DFT results

Cu4TiTe4 (I-42m); the study of doping limits (r2SCAN, against HSE06's band edges); p-type doping limit relative to the valence band maximum: 0.11 eV; CBM energy minus n-type Fermi-level pinning energy: 0.62 eV
trigonal Mg2CdTeSe2 (No. 156); the study of doping limits (r2SCAN+rVV10, against HSE06's band edges); p-type doping limit relative to the valence band maximum: -0.55 eV; CBM energy minus n-type Fermi-level pinning energy: -0.05 eV
rhombohedral yttrium indium selenide YInSe2 (No. 166); the study of doping limits (r2SCAN+rVV10, against HSE06's band edges); p-type doping limit relative to the valence band maximum: -0.46 eV; CBM energy minus n-type Fermi-level pinning energy: 1.07 eV
monoclinic LaAsO3 (No. 11); the study of doping limits (r2SCAN, against HSE06's band edges); p-type doping limit relative to the valence band maximum: 0.89 eV; CBM energy minus n-type Fermi-level pinning energy: 1.03 eV
tetragonal Ga4GeSb2Te (No. 82); the study of doping limits (r2SCAN, against HSE06's band edges); p-type doping limit relative to the valence band maximum: -0.02 eV; CBM energy minus n-type Fermi-level pinning energy: 0.50 eV; higher of the two doping limits, each measured into the gap from its band edge: 0.50 eV
α-Y2TiO5; the study of doping limits (r2SCAN, against HSE06's band edges); p-type doping limit relative to the valence band maximum: 1.39 eV
GePN3 (P21); the study of doping limits (r2SCAN, against HSE06's band edges); p-type doping limit relative to the valence band maximum: 2.09 eV
triclinic Ga5SnSb3Te (No. 1); the study of doping limits (r2SCAN+rVV10, against HSE06's band edges); p-type doping limit relative to the valence band maximum: 0.00 eV; CBM energy minus n-type Fermi-level pinning energy: 0.47 eV; lesser of the p-type doping limit above EV and the n-type doping limit below EC: 0.00 eV
Ruddlesden-Popper barium orthostannate (No. 139); the study of doping limits (r2SCAN, against HSE06's band edges); p-type doping limit relative to the valence band maximum: 0.82 eV; CBM energy minus n-type Fermi-level pinning energy: 0.04 eV
orthorhombic barium magnesium telluride BaMgTe2 (No. 62); the study of doping limits (r2SCAN, against HSE06's band edges); p-type doping limit relative to the valence band maximum: -0.08 eV
monoclinic CsAs3O8 (No. 15); the study of doping limits (r2SCAN+rVV10, against HSE06's band edges); p-type doping limit relative to the valence band maximum: 1.42 eV
monoclinic Ge3TeSe2 (No. 8); the study of doping limits (r2SCAN+rVV10, against HSE06's band edges); p-type doping limit relative to the valence band maximum: -0.61 eV; CBM energy minus n-type Fermi-level pinning energy: 0.53 eV; lesser of the p-type doping limit above EV and the n-type doping limit below EC: -0.61 eV
trigonal Ca9Ge3O2 (No. 164); the study of doping limits (r2SCAN, against HSE06's band edges); p-type doping limit relative to the valence band maximum: -0.20 eV
Cd4Te3Se (I-42m); the study of doping limits (r2SCAN+rVV10, against HSE06's band edges); p-type doping limit relative to the valence band maximum: -0.21 eV; CBM energy minus n-type Fermi-level pinning energy: -0.46 eV
monoclinic bismuth scandium oxide BiScO4 (No. 13); the study of doping limits (r2SCAN, against HSE06's band edges); p-type doping limit relative to the valence band maximum: 1.63 eV; CBM energy minus n-type Fermi-level pinning energy: 0.03 eV
tetragonal magnesium mercury selenide MgHgSe2 (No. 122); the study of doping limits (r2SCAN, against HSE06's band edges); p-type doping limit relative to the valence band maximum: 0.33 eV; CBM energy minus n-type Fermi-level pinning energy: -0.308 eV
CaGe2O5 (P-1); the study of doping limits (r2SCAN, against HSE06's band edges); p-type doping limit relative to the valence band maximum: 1.13 eV; CBM energy minus n-type Fermi-level pinning energy: 0.19 eV
In2SiTe (I-42d); the study of doping limits (r2SCAN+rVV10, against HSE06's band edges); p-type doping limit relative to the valence band maximum: 0.39 eV; CBM energy minus n-type Fermi-level pinning energy: -0.10 eV
monoclinic Ga2AlAsTe3 (No. 7); the study of doping limits (r2SCAN+rVV10, against HSE06's band edges); p-type doping limit relative to the valence band maximum: -0.30 eV; CBM energy minus n-type Fermi-level pinning energy: 0.306 eV
cubic potassium tin selenide K2Sn2Se3 (No. 199); the study of doping limits (r2SCAN+rVV10, against HSE06's band edges); p-type doping limit relative to the valence band maximum: 0.09 eV
cubic indium gallium oxide In3GaO6 (No. 206); the study of doping limits (r2SCAN, against HSE06's band edges); p-type doping limit relative to the valence band maximum: 1.01 eV; CBM energy minus n-type Fermi-level pinning energy: -1.63 eV; lesser of the p-type doping limit above EV and the n-type doping limit below EC: -1.63 eV
CsAuSe2 (P4/mbm); the study of doping limits (r2SCAN, against HSE06's band edges); p-type doping limit relative to the valence band maximum: 0.00 eV; CBM energy minus n-type Fermi-level pinning energy: -0.10 eV
monoclinic Ag2HgSiSe4 (No. 7); the study of doping limits (r2SCAN+rVV10, against HSE06's band edges); p-type doping limit relative to the valence band maximum: 0.38 eV; CBM energy minus n-type Fermi-level pinning energy: 0.54 eV
tetragonal copper mercury indium selenide CuHg2InSe4 (No. 121); the study of doping limits (r2SCAN, against HSE06's band edges); p-type doping limit relative to the valence band maximum: 0.26 eV; CBM energy minus n-type Fermi-level pinning energy: -0.577 eV
tetragonal Ag2MgSiTe4 (No. 82); the study of doping limits (r2SCAN, against HSE06's band edges); p-type doping limit relative to the valence band maximum: 0.22 eV; CBM energy minus n-type Fermi-level pinning energy: 0.948 eV
chalcopyrite ZnSiP2 (I-42d); the study of doping limits (r2SCAN, against HSE06's band edges); p-type doping limit relative to the valence band maximum: -0.08 eV; CBM energy minus n-type Fermi-level pinning energy: -0.066 eV
tetragonal Zn2TeS (No. 122); the study of doping limits (r2SCAN, against HSE06's band edges); p-type doping limit relative to the valence band maximum: -0.41 eV; CBM energy minus n-type Fermi-level pinning energy: 0.24 eV; lesser of the p-type doping limit above EV and the n-type doping limit below EC: -0.41 eV
rhombohedral indium hafnium selenide In4HfSe8 (No. 160); the study of doping limits (r2SCAN+rVV10, against HSE06's band edges); p-type doping limit relative to the valence band maximum: 0.62 eV; CBM energy minus n-type Fermi-level pinning energy: -0.33 eV; lesser of the p-type doping limit above EV and the n-type doping limit below EC: -0.33 eV
tetragonal silver mercury indium sulfide AgHg2InS4 (No. 82); the study of doping limits (r2SCAN+rVV10, against HSE06's band edges); p-type doping limit relative to the valence band maximum: 0.67 eV; CBM energy minus n-type Fermi-level pinning energy: -0.148 eV
γ-InSe (R3m); the study of doping limits (r2SCAN+rVV10, against HSE06's band edges); p-type doping limit relative to the valence band maximum: -0.37 eV
tetragonal copper aluminum tin sulfide CuAlSnS4 (No. 91); the study of doping limits (r2SCAN+rVV10, against HSE06's band edges); p-type doping limit relative to the valence band maximum: 0.42 eV; CBM energy minus n-type Fermi-level pinning energy: 0.17 eV
orthorhombic lanthanum aluminum oxide La3AlO6 (No. 36); the study of doping limits (r2SCAN, against HSE06's band edges); p-type doping limit relative to the valence band maximum: 1.11 eV